DFT results

orthorhombic K-Sr-Pd-Ag compound KSrPdAg [Amm2] by SevenNet-l3i5 (machine-learned potential) → enthalpy of formation -0.22 eV atom⁻¹
tetragonal Rh-Pd-Al compound Rh2PdAl [I4/mmm] by optB88-vdW (remark: doubtful: it includes the strain energy of another functional's geometry) → enthalpy of formation -0.42 eV atom⁻¹
tetragonal Zr-Ti-Ru compound ZrTiRu [I4mm] by r²SCAN → enthalpy of formation -0.47 eV atom⁻¹
hexagonal lanthanum nickel arsenide (LaNiAs) [P6_3/mmc] by vdW-DF-cx → enthalpy of formation -1.04 eV atom⁻¹
cubic rubidium tantalum chloride (Rb2TaCl6) [Fm-3m] by r²SCAN → enthalpy of formation -1.90 eV atom⁻¹ [observed: Rb2TaCl6 (phase not stated): formation enthalpy = -1669 kJ/mol (single crystal, 298 K)]
tetragonal Ag-Cu-Sn compound Ag2Cu2Sn [I4mm] by r²SCAN-L → enthalpy of formation 0.15 eV atom⁻¹
tetragonal platinum aluminum silicide (PtAl4Si) [P4/mmm] by HSE06 → enthalpy of formation -0.54 eV atom⁻¹
BeInAlSeS3 [P1] by r²SCAN+rVV10 → enthalpy of formation -1.07 eV atom⁻¹